Calculated properties

Q: What does CCSD(T)//ωB97X-D3(BJ) give for the gas-phase dissociative electron attachment e⁻ + ZnMe(SiCl3) → Zn(SiCl3)⁻ + CH3 (remark: not checked against measurements)?
A: The thermochemical threshold energy at 0 K is 0.68 eV.

Q: What does rev-vdW-DF2 give for SiH2Cl2 on Co/Si-terminated CoSi(100) at an EtCp precoverage of 1.9 per nm² (1.56 nm² cell) (remark: this method missed its lab check on clean surfaces; it may split as it lands)?
A: The adsorption energy (negative if bound) is -1.78 eV.

Q: What does r2SCAN-D4/SMD//B3LYP-D4 give for the aqueous PAA oxidation of the Si-C bond of Si(OH)F2-CH2SiH3, cluster model of SiC or SiCO (3 further explicit waters, etchant at 1 mol/L, multistep oxidation) (remark: this method missed its lab check; in ωB97M-V/SMD it lies below a neighboring minimum, so is no barrier from that side)?
A: The Gibbs energy of the first transition state relative to the separated reactants (Si-O forms and H transfer, 25 °C) is 39.6 kJ/mol.

Task: estimate the PBEsol on r2SCAN geometries result for interstitial N (in the electrode's outer plane; nearest its centre are N at 0.0 Å, N at 1.4 Å and Ti at 2.0 Å) in a stack of monoclinic HfO2(010) between TiN(001) electrodes with 7.5 more O per nm² (remark: atoms' shifts narrowly missed their lab check; one small model of the interface; includes a wider rearrangement of the stack).
Answer: initial-state N 1s binding-energy shift caused by the defect (one atom 1.4 Å from the defect's centre) 0.74 eV, initial-state Ti 2p binding-energy shift caused by the defect (one atom 2.0 Å from the defect's centre, the lower in value of 2 sorts there) -0.35 eV, initial-state Ti 2p binding-energy shift caused by the defect (one atom 2.0 Å from the defect's centre, the higher in value of 2 sorts there) -0.12 eV, initial-state Ti 2p binding-energy shift caused by the defect (one atom 2.2 Å from the defect's centre) -0.36 eV, initial-state N 1s binding-energy shift caused by the defect (one atom 2.5 Å from the defect's centre) -0.10 eV and initial-state Ti 2p binding-energy shift caused by the defect (one atom 2.7 Å from the defect's centre) -0.43 eV

Task: estimate the LAK on r2SCAN geometries result for an O atom (bonded to 2 In and 2 Zn; 3.72 Å from the defect) at an O vacancy (charge 0; the missing O was bonded to 1 In and 2 Ga; nearest metals In at 1.6 Å, Ga at 1.8 Å, Ga at 2.1 Å, In at 2.9 Å and In at 3.6 Å) in amorphous In-Ga-Zn oxide (In:Ga:Zn = 2:3:1) (remark: such values missed their lab check; a learned potential made the glass).
Answer: quadrupole coupling C_Q of ¹⁷O -1.83 MHz

Task: estimate the ωB97X-V result for the reactant complex of the gas-phase protolysis ReCl5 + CH3OH → Re(CH3O)Cl4 + HCl (triplet).
Answer: Re-Cl distance (bond that the reaction breaks) 2.33 Å, Re-Cl Mayer bond order (bond that the reaction breaks) 0.97, H-O distance (bond that the reaction breaks) 0.97 Å, H-O Mayer bond order (bond that the reaction breaks) 0.92, Re-O distance (bond that the reaction forms) 2.20 Å and Re-O Mayer bond order (bond that the reaction forms) 0.38

Q: What does harmonic transition-state theory on rev-vdW-DF2 give for the reaction MoF5* + Si* → MoF4* + SiF* on Mo/Si-terminated tetragonal MoSi2(110) (remark: this method missed its lab check on barriers; a much lower path may exist)?
A: The log10 of the forward rate constant in s⁻¹ (200 °C, per site at unit coverages) is 0.9, the log10 of the forward rate constant in s⁻¹ (300 °C, per site at unit coverages) is 3.0, the log10 of the forward rate constant in s⁻¹ (400 °C, per site at unit coverages) is 4.5 and the log10 of the backward rate constant in s⁻¹ (300 °C, per site at unit coverages) is -4.3.

Task: estimate the LAK on r2SCAN geometries result for an O atom (bonded to 1 Ga and 3 Zn; 3.30 Å from the defect) at an O vacancy holding one H (charge -1; as H on metal; the missing O was bonded to 1 In, 1 Ga and 2 Zn; nearest metals Ga at 1.7 Å, Zn at 1.9 Å, Zn at 1.9 Å, In at 2.6 Å and Ga at 3.2 Å) in amorphous In-Ga-Zn-O (In:Ga:Zn = 4:2:3) (remark: such values missed their lab check; a learned potential made the glass; metals trap two of the electrons, and in HSE06 such forms are almost never as stable as charge +1).
Answer: quadrupole coupling C_Q of ¹⁷O 2.41 MHz

Task: estimate the r²SCAN result for F at an O vacancy near the interface of SiO2 with Si-strained Si0.75Ge0.25(001) (0.3 Å into the Si0.75Ge0.25 from interface 1) (remark: one site in one model; not checked against measurements).
Answer: passivation reaction energy (negative if exothermic) exchanging atoms with F2 molecules (Fermi level at mid-gap of Si0.75Ge0.25) -3.72 eV and passivation reaction energy (negative if exothermic) from HF, releasing 1/2 H2 (Fermi level at mid-gap of Si0.75Ge0.25) -0.91 eV

Q: What does HSE06 ΔSCF on r2SCAN geometries give for a defect pair of fluorine in an interstitial position and titanium substituting for silicon in 4H-carborundum (4H polytype, charge +1, on the Si site with 4 C at 1.88 to 1.89 Å, atom: C with 1 F at 1.45 Å and 3 Si at 1.87 Å, 1.4 Å from the defect) (remark: such values missed their lab check)?
A: The core-level C 1s binding-energy shift (relative to the same site in the perfect crystal) is 2.64 eV and the core-level C 1s binding-energy shift (relative to the mean over C's sites in the perfect crystal) is 2.67 eV.

Task: estimate the r2SCAN-D4/SMD//B3LYP-D4 result for the aqueous cleavage of the Si-Si bond of SiF-Si at a corner of a ten-atom cage cut from silicon and capped with H, as on a (111) face (a cluster model of silicon) by F⁻ with NH4⁺ (3 further explicit waters, etchant at 1 mol/L, its parts already together, associative path) (remark: this method missed its lab check; B3LYP-D4 and ωB97M-V disagree, so the saddle may be misplaced).
Answer: Gibbs energy barrier at 25 °C (largest rise from the reactants or any minimum reached first) 84.5 kJ/mol and log10 of the Eyring rate per bond in s⁻¹ (25 °C, 1 mol/L of preassociated etchant) -2.0

Q: What does PBEsol give for Au on Pt's site at the 1/2⟨110⟩ edge dislocation in Pt (Fm-3m) (Burgers vector 1/2⟨110⟩, line along ⟨112⟩, glide plane (111), one defect per 9.6 Å of line)?
A: The distance from Au to its nearest atom (at the core) is 2.69 Å, the Löwdin charge of Au (at the core) is 0.39 e, the distance of its best site from the core's centre is 1.4 Å and the excess Voronoi volume of its best site in the clean core is 8.3 %.

Q: What does PBEsol give for single-layer AlGaSeTe2 with the α-In2Se3 structure, layer sequence Te–Al–Se–Ga–Te from the bottom (the polar form is the one with its fourfold metal below, in the reversed form with its fourfold metal above, on the polar form's lattice) (remark: not checked against measurements; the polar form is unstable)?
A: The valence band maximum relative to the vacuum above is -4.292 eV and the conduction band minimum relative to the vacuum above is -3.582 eV.

Q: What does LC-ωPBE-D3(BJ)/SMD//B3LYP-D4 give for the Si-Si bond-breaking attack of OH⁻(aq) on the SiF3-SiH2SiH3 cluster model of silicon (3 further explicit waters, etchant at 1 mol/L, associative path) (remark: this method missed its lab check)?
A: The Gibbs energy of the product complex relative to the separated reactants (25 °C) is -163.5 kJ/mol.

Task: estimate the PBEsol on HSE06 geometries result for silver substituting for hafnium in monoclinic hafnium dioxide (P2_1/c, #14) (charge 0, spin 1/2, about C1 symmetry, nucleus: O with 2 Hf at 2.07 to 2.10 Å and 1 O at 2.36 Å, with the most spin).
Answer: isotropic ¹⁷O hyperfine coupling a -24.9 MHz, axial ¹⁷O hyperfine coupling b (A∥ = a + 2b) -92.4 MHz, quadrupole coupling eQVzz/h of ¹⁷O -9.75 MHz and net spin on the atom (in its Voronoi cell) 0.616 electrons

Task: estimate the scalar-relativistic LDA result for a neutral Lu atom interacting with a neutral Hg atom in vacuum (lowest electronic state found, head-on collision, by centre-of-mass energy) (remark: not checked against measurements).
Answer: distance of closest approach (at 1000 eV) 0.768 Å and distance of closest approach (at 3000 eV) 0.583 Å

Task: estimate the r2SCAN+rVV10 result for Mg-doped wurtzite BeO with Mg on 25% of cation sites (stress-free, one quasi-random Be36Mg12O48 cell, uniform polarization reversal through the layered hexagonal structure).
Answer: spontaneous polarization (half the charge switched along c) 105.4 μC/cm², mean travel of the anions relative to the cations 1.041 Å and effective charge of an anion over its travel -1.99 e

Task: estimate the r²SCAN result for interstitial N in TiB2 (P6/mmm) (under 1 bar of N2, if no compound forms) (remark: not checked against measurements).
Answer: log10 of the solubility in N atoms per host atom (100 °C) -67.6, log10 of the solubility in N atoms per host atom (400 °C) -39.3 and log10 of the solubility in N atoms per host atom (800 °C) -26.1

Task: estimate the r2SCAN+rVV10 result for initially bare tetragonal SrTiO3(001), SrO-ended, after replacing 7.4 O per nm² by 2 Cl each (1.21 nm² cell) (remark: a rebuilt layer, which a real surface needn't reach).
Answer: mean Bader charge before the modification (lifted surface Sr bonded to 5 Cl of the added atoms) 1.61 e and mean Bader charge after the modification (lifted surface Sr bonded to 5 Cl of the added atoms) 1.64 e

Task: estimate the r²SCAN result for volume diffusion of gold in rhodium (remark: this method missed its lab check).
Answer: energy of the substitutional Au above the most stable state of Au there 0.00 eV and energy of the pair of substitutional Au and a vacancy on Rh sites above the most stable state of Au there 1.56 eV

Task: estimate the HSE06 ΔSCF on r2SCAN+rVV10 geometries result for a W atom (in F5W; bonded to 5 F, and to 2 O of the surface) of reacted WF6 (split into F5W (on Ga and O) and F (on Ga)) on clean (010) surface of β-Ga2O3 (coverage 0.73 per nm²) (remark: its lab check passed, but had no case like this; the surface is metastable, as it has a lower form; its calibration, in a metal, may not carry over; other products may be lower; less sure, as electrons probably drifted into a level that the hole pulls down; functionals disagree widely; less sure for a transition metal in a compound).
Answer: core-level W 4f7/2 binding energy (from the vacuum level of the adsorbate-free surface, calibrated to one measured line) 43.40 eV

Task: estimate the PBEsol result for the band of the O-H stretch of OH bonded to Ta (one mode per cell) at the reacting site after the step Ta-O-H* + HfCl4 → Ta-O-HfCl3* + HCl (earlier: TaCl5 binds at O-H and loses Cl as HCl, then H2O replaces the grafted group's Cl with OH, releasing HCl (four times)) on α-cristobalite SiO2(101) with 4.9 single silanols per nm² (1.6 nm² cell) (remark: not checked against measurements; the product may have lower forms).
Answer: infrared intensity (per cell, field normal to the surface) 29 km/mol

Task: estimate the PBEsol result for tetragonal P42/nmc Hf0.5Zr0.5O2 with Al and V substituting 9.38% and 9.38% of the cations, respectively (stress-free, one quasi-random Hf13Zr13Al3V3O64 cell) (remark: not checked against measurements; the tetragonal cell is distorted, and is tetragonal only on average).
Answer: shortest edge of the pseudocubic cell 5.012 Å, middle edge of the pseudocubic cell 5.030 Å and longest edge of the pseudocubic cell 5.242 Å

Task: estimate the RPBE on r2SCAN geometries result for the recoil ejection of MoN from the surface of molybdenum (100) (clean starting surface, added nitrogen coverage 15.2 nm⁻²) (kick along the outward normal to the group MoN as a whole with ligands that it shared with its neighbours, which has 8 Mo-Mo, 3 Mo-N and 2 N-Mo bonds to the surface and whose Mo lies 1.07 Å below the highest atom, 0.79 nm² cell at 0 K) (remark: the same calculation in r2SCAN missed its lab check on differences between elements' cohesive energies).
Answer: frozen-atom removal energy (to take neutral MoN far away with every atom frozen) 8.67 eV